{"formula": "KNaO6Ta2", "sg": "P4/mmm, No. 123", "case": "niobium-for-tantalum substitution, 1 out of 6", "xc": "HSE06@PBE", "calculated largest Eg near the Fermi energy [eV]": 3.835, "calculated electronic gap between occupied and empty levels [eV]": 3.835}
{"formula": "PtSSi", "sg": "P213, No. 198", "case": "neutral platinum vacancy, 24-site supercell", "xc": "r2SCANh", "calculated largest Eg near the Fermi energy [eV]": 0.848, "calculated electronic gap between occupied and empty levels [eV]": 0.848}